compound  space group  system  functional  remark  result
Ba3Pd7Ag2  C2/m, monoclinic  Zn incorporated on the Ag sublattice, 1 in 6  r2SCAN  -  ΔE_sub -0.6 eV
MgPb2SnSe4  P-1, triclinic  neutral Se vacancy (next to 2 Mg, 3 Pb and 1 Sn), 32-atom cell, from the pure elements  PET-OMat-S (machine-learned potential)  -  defect formation enthalpy ΔHf 2.2 eV
LaGa2Si2  P-3m1, trigonal  -  PBEsol  -  V/N 21 Å³/atom
SnNi2Se3 (0001)  P-3m1, trigonal  10.1 Å film  r2SCAN-L  -  mean density of states in a window of roughly ±0.2 eV centred on EF 0.665 states/eV per atom
Zr4NiCu  I422  neutral Zr-on-Ni antisite, 24-atom cell  r2SCAN  -  mean outward NN displacement Δr around the defect 0.117 Å; maximum change in position of a host atom 0.134 Å
In2Sn2BiSb  P-4m2, tetragonal  -  rMS-RPBEl  -  ΔH_mix relative to InSnBi (F-43m) and InSnSb (F-43m) -0.753 meV atom⁻¹
Ga4Al4N7As  Cm  Zn substituting for Al (site 1 of 4), 1 in 8  vdW-DF2  -  mean density of states in a window of roughly ±0.4 eV centred on EF 0.018 states/eV per atom
Mn2CrGeS6  R3, rhombohedral  neutral Li interstitial defect, 30-atom cell, from the pure elements  MACE-MPA-0 (machine-learned potential)  -  defect formation enthalpy ΔHf -1.7 eV
Na2CN2  C2/m  (100) surface, 9.5 Å film  HSE06  -  average nearest-neighbor distance 1.698 Å; extent of the slab's atomic coordinates along the surface normal 8.693 Å; minimum distance between any two atoms 1.225 Å
CrTi3C2N2  P4mm, tetragonal  P incorporated on the C sublattice (next to 1 Cr and 5 Ti), 1 in 8  r2SCAN  doubtful: it includes the strain energy of another functional's geometry  ΔE_sub 1.9 eV
MgTeMoO6  P21212  -  HSE06  -  median optical transition energy E_med 8.372 eV
Ca3LaNi8  R3m, rhombohedral  -  r2SCAN  -  a-axis lattice constant 5.063 Å; length of lattice vector c 24.82 Å